DFT results

compound; space group; system; functional; remark; result
pseudowollastonite (calcium metasilicate); #15; nitrogen at the oxygen position, site 8f at 0.11 0.33 0.12; r²SCAN with HSE06 band edges; further charges may be stable; FWHM at 300 K of the luminescence from electron capture by a centre of charge 0 0.81 eV
1T-PtS2; P-3m1; N on S's site; r²SCAN+rVV10 with HSE06 band edges; -; free-to-bound emission linewidth at 300 K (hole capture in charge state -1) 0.28 eV
barium dititanate; #62; lanthanum at the barium position; r²SCAN with HSE06 band edges; further charges may be stable; free-to-bound emission linewidth at 300 K (hole capture in charge state 0) 0.60 eV
alpha-silicon nitride; -; magnesium at an interstitial site; HSE06 hybrid DFT; further charges may be stable; free-to-bound emission linewidth at 300 K (hole capture in charge state +1) 0.66 eV
β-Ca2SiO4; P21/c; interstitial O; r²SCAN with HSE06 band edges; further charges may be stable; FWHM at 300 K of the luminescence from electron capture by a centre of charge -1 0.91 eV
bixbyite dysprosium oxide; -; vacant dysprosium site, site 8a at 0 0 0; r²SCAN with HSE06 band edges; -; FWHM at 300 K of the luminescence from electron capture by a centre of charge -2 0.64 eV
rock-salt BaO; Fm-3m; N on O's site; r²SCAN with HSE06 band edges; -; free-to-bound emission linewidth at 300 K (hole capture in charge state -1) 0.49 eV
Ba3Zr2O7; I4/mmm; O vacancy, site 2b at 0 0 0.5; r²SCAN with HSE06 band edges; further charges may be stable; free-to-bound emission linewidth at 300 K (hole capture in charge state +1) 0.59 eV
BaAl4O7; #31; titanium at the aluminum position, site 4b at 0.12 0.68 0.48; r²SCAN with HSE06 band edges; -; free-to-bound emission linewidth at 300 K (hole capture in charge state 0) 0.85 eV
silver tantalate; #167; vacant oxygen site; r²SCAN with HSE06 band edges; further charges may be stable; free-to-bound emission linewidth at 300 K (hole capture in charge state 0) 0.52 eV
magnesium oxide; #225; titanium at the magnesium position; HSE06 hybrid DFT; -; FWHM at 300 K of the luminescence from electron capture by a centre of charge +2 0.86 eV
post-perovskite magnesium metagermanate; -; magnesium-on-germanium antisite; r²SCAN with HSE06 band edges; further charges may be stable; FWHM at 300 K of the luminescence from electron capture by a centre of charge -1 0.78 eV